At the DFT-HSE06 level, F on O's site next to interstitial H in alpha-Al2O3 (R-3c) (charge +1, spin 1/2, about C1 symmetry, nucleus: F with 4 Al at 1.93 to 2.20 Å and 1 H at 2.01 Å, part of the defect, 2.01 Å from the atom with the most spin) (remark: this charge is never the stable one) shows an atomic spin population (Voronoi partitioning) of 0.031 electrons, a l = 0 projected spin population in the atom's PAW sphere of 0.003 electrons and a local p-channel spin population (PAW-sphere projection) of 0.023 electrons.

According to PBEsol on HSE06 geometries, the Pt–As complex (Pt_Si–As_Si) in diamond cubic Si (Fd-3m) (charge 0, spin 1/2, about Cs symmetry, nucleus: Si with 1 Pt at 2.33 Å and 3 Si at 2.33 to 2.40 Å, 2.33 Å from the atom with the most spin, mean of 2 alike) has an atomic spin population (Voronoi partitioning) of 0.116 electrons.

According to PBEsol on HSE06 geometries, a Fe interstitial (Feᵢ) in β-Si₃N₄ (charge 0, spin 1, about S6 symmetry, nucleus: Fe with 6 N at 2.47 to 2.48 Å and 6 Si at 2.77 Å, part of the defect and with the most spin) has an atomic spin population (Voronoi partitioning) of 2.151 electrons.

According to DD-PBE0 on HSE06 geometries, a Hf vacancy defect (Vac_Hf) in zircon-type HfSiO₄ (charge +1, spin 1/2, about C1 symmetry, nucleus: Hf with 8 O at 2.11 to 2.29 Å, 4.22 Å from the atom with the most spin) (remark: the state is in doubt) has an atomic spin population (Voronoi partitioning) of 0.000 electrons.